First-principles data

monoclinic WSeS (space group Cm, no. 8) by LDA (remark: doubtful: it includes the strain energy of another functional's geometry) => mixing energy relative to WS2 and WSe2 in the R3m structure -0.775 meV atom⁻¹
monoclinic W3Se5S (space group Cm, no. 8) by LDA (remark: doubtful: it includes the strain energy of another functional's geometry) => mixing energy relative to WS2 and WSe2 in the R3m structure 0.355 meV atom⁻¹